compound & symmetry & system & method & average DOS within approximately ±0.2 eV of the Fermi level [states/eV per atom] \\
\hline
ordered TiW0.5Mo0.5C2(11-20) slab & No. 160 & 4.6 Å film & r²SCAN & 0.443 \\
Y2PtSi(010) slab & No. 38 & 9.9 Å film & r²SCAN & 0.776 \\
NbCu2(101) slab & No. 139 & 10.5 Å film & PBEsol & 0.634 \\
ordered PdIn0.5Al0.5 & No. 123 & - & HSE06 & 0.255 \\